DFT-PBEsol predicts that CaRu2Ga3 (space group P6/mmm) has an energy of formation of -0.3 eV/atom.

WC predicts that Mg₃CdS₄ (space group R-3m, no. 166) has a calculated band gap of 1.8 eV.

PET-OMAD-S (machine-learned potential) predicts that TaPt (space group Cmcm, no. 63) (-1.5% biaxial strain in the (010) plane) has an energy relative to the unstrained cell of 8.937 meV/atom and a mean in-plane stress, positive in tension of -6.018 GPa.

AK13 predicts that In₂AlGaSe₄ (space group Cm, no. 8) has a mean electron mass of 0.40 m_e.